Compound; Symmetry; Theory; V/N [A^3/atom]
WMoRu6; P-6m2; GGA-PBE; 14